Calculated properties

Task: estimate the r²SCAN+rVV10 result for RuMg$_2$Y$_2$ [I4/mmm, no. 139].
Answer: current spin polarization P (majority minus minority) 0.00 %, root mean square Fermi velocity 6.20 10⁵ m/s, smallest principal plasma frequency 4.09 eV, ρλ figure of merit 16.1 10⁻¹⁶ Ω m², (ρλ)_min (best transport axis) 11.5 10⁻¹⁶ Ω m² and resistivity–mean free path product along the least favorable axis 20.0 10⁻¹⁶ Ω m²

Q: What does r2SCAN meta-GGA give for tetragonal tin monophosphide?
A: The current spin polarization P (majority minus minority) is 0.00 %, the smallest principal plasma frequency is 2.88 eV, the free-carrier plasma frequency along the direction where it is highest is 8.85 eV, the ρλ figure of merit is 12.7 10⁻¹⁶ Ω m², the (ρλ)_min (best transport axis) is 9.0 10⁻¹⁶ Ω m² and the resistivity–mean free path product along the least favorable axis is 71.1 10⁻¹⁶ Ω m².

Q: What does r²SCAN+rVV10 give for Te$_3$Se$_4$ [C2/c, no. 15]?
A: The current spin polarization P (majority minus minority) is 0.00 %, the root mean square Fermi velocity is 4.67 10⁵ m/s, the smallest principal plasma frequency is 1.61 eV, the ρλ figure of merit is 39.2 10⁻¹⁶ Ω m², the (ρλ)_min (best transport axis) is 22.4 10⁻¹⁶ Ω m² and the resistivity–mean free path product along the least favorable axis is 86.6 10⁻¹⁶ Ω m².

Q: What does r2SCAN meta-GGA give for NbMgBa$_2$O$_6$ [Fm$\bar{3}$m, no. 225]?
A: The current spin polarization P (majority minus minority) is -100 %, the smallest principal plasma frequency is 1.79 eV, the free-carrier plasma frequency along the direction where it is highest is 1.79 eV, the ρλ figure of merit is 30.6 10⁻¹⁶ Ω m², the (ρλ)_min (best transport axis) is 30.6 10⁻¹⁶ Ω m² and the resistivity–mean free path product along the least favorable axis is 30.6 10⁻¹⁶ Ω m².

Task: estimate the r²SCAN+rVV10 result for C15 Laves phase V$_2$Ta.
Answer: current spin polarization P (majority minus minority) 0.00 %, root mean square Fermi velocity 1.79 10⁵ m/s, smallest principal plasma frequency 3.32 eV, ρλ figure of merit 9.4 10⁻¹⁶ Ω m², (ρλ)_min (best transport axis) 9.4 10⁻¹⁶ Ω m² and resistivity–mean free path product along the least favorable axis 9.4 10⁻¹⁶ Ω m²

Task: estimate the r²SCAN+rVV10 result for W$_3$KTe$_3$ [P6$_3$/m, no. 176].
Answer: current spin polarization P (majority minus minority) 0.00 %, root mean square Fermi velocity 4.20 10⁵ m/s, smallest principal plasma frequency 0.16 eV, ρλ figure of merit 113.9 10⁻¹⁶ Ω m², (ρλ)_min (best transport axis) 39.5 10⁻¹⁶ Ω m² and a-axis plasma frequency 0.16 eV

Q: What does r2SCAN meta-GGA give for V$_3$Ta$_2$Si [P6$_3$/mmc, no. 194]?
A: The current spin polarization P (majority minus minority) is 0.00 %, the smallest principal plasma frequency is 3.12 eV, the free-carrier plasma frequency along the direction where it is highest is 4.02 eV, the ρλ figure of merit is 12.3 10⁻¹⁶ Ω m², the (ρλ)_min (best transport axis) is 9.3 10⁻¹⁶ Ω m² and the resistivity–mean free path product along the least favorable axis is 14.8 10⁻¹⁶ Ω m².

Task: estimate the r2SCAN meta-GGA result for InCa$_2$ [Pnma, no. 62].
Answer: current spin polarization P (majority minus minority) 0.00 %, smallest principal plasma frequency 1.56 eV, free-carrier plasma frequency along the direction where it is highest 2.13 eV, ρλ figure of merit 42.0 10⁻¹⁶ Ω m², (ρλ)_min (best transport axis) 35.5 10⁻¹⁶ Ω m² and resistivity–mean free path product along the least favorable axis 62.4 10⁻¹⁶ Ω m²

Task: estimate the r2SCAN meta-GGA result for ReGe$_2$ [C2/m, no. 12].
Answer: current spin polarization P (majority minus minority) 0.00 %, smallest principal plasma frequency 1.33 eV, free-carrier plasma frequency along the direction where it is highest 2.44 eV, ρλ figure of merit 38.7 10⁻¹⁶ Ω m², (ρλ)_min (best transport axis) 24.3 10⁻¹⁶ Ω m² and resistivity–mean free path product along the least favorable axis 60.0 10⁻¹⁶ Ω m²

Q: What does r2SCAN meta-GGA give for As$_3$Se$_2$ [R$\bar{3}$m, no. 166]?
A: The current spin polarization P (majority minus minority) is 0.00 %, the smallest principal plasma frequency is 4.41 eV, the free-carrier plasma frequency along the direction where it is highest is 5.24 eV, the ρλ figure of merit is 14.4 10⁻¹⁶ Ω m², the (ρλ)_min (best transport axis) is 13.2 10⁻¹⁶ Ω m² and the resistivity–mean free path product along the least favorable axis is 17.8 10⁻¹⁶ Ω m².

Q: What does r²SCAN+rVV10 give for SnAg$_2$Cu$_2$ [P2$_1$/m, no. 11]?
A: The current spin polarization P (majority minus minority) is 0.00 %, the root mean square Fermi velocity is 10.92 10⁵ m/s, the smallest principal plasma frequency is 6.28 eV, the ρλ figure of merit is 10.9 10⁻¹⁶ Ω m², the (ρλ)_min (best transport axis) is 8.8 10⁻¹⁶ Ω m² and the resistivity–mean free path product along the least favorable axis is 13.8 10⁻¹⁶ Ω m².

Task: estimate the r2SCAN meta-GGA result for Zr5Te3I [Cm].
Answer: current spin polarization P (majority minus minority) 0.00 %, smallest principal plasma frequency 2.01 eV, free-carrier plasma frequency along the direction where it is highest 2.67 eV, ρλ figure of merit 34.9 10⁻¹⁶ Ω m², (ρλ)_min (best transport axis) 25.2 10⁻¹⁶ Ω m² and resistivity–mean free path product along the least favorable axis 46.4 10⁻¹⁶ Ω m²